DFT results

crystal  space group  functional  formation enthalpy [eV per atom]
C5H9Cl2O3V  No. 15  r²SCAN+rVV10  -0.66
Ca3GeBr8  No. 166  r²SCAN+rVV10  -1.86
TaZn7  No. 225  r2SCAN  -0.01
Cs2Cu3CrF12  No. 166  r²SCAN+U  -2.44
Na2S2O8  No. 2  r2SCAN  -1.53
BaMg11  No. 141  r2SCAN  -0.06
Cu5Se2S2  No. 8  r2SCAN  -0.16
KNiScF6  No. 74  r²SCAN+U  -3.33
Co3Pt12Zn  No. 123  r2SCAN  -0.19
Pm5SmN6  C2/m  r2SCAN  -1.68
NiAlCrO4  No. 76  r²SCAN+U  -2.39
Ti2Nb4Ge5  Ibam  r2SCAN  -0.57
C15 NaPt2  Fd-3m  r2SCAN  -0.44
Sr3MoN4  No. 61  r2SCAN  -1.12
Ca2Sn  P63/mmc  r2SCAN  -0.75
CsFe2PuCl8  No. 5  r²SCAN+U+rVV10  -1.73